First-principles data

[r2SCAN+rVV10] film of In(101) (I4/mmm) on ZrH2(101) (I4/mmm), coincidence cell 3: separation work = 1.70 J/m^2, minimum interfacial distance = 2.75 Å, Φ(In) − Φ(ZrH2) = 0.0854 eV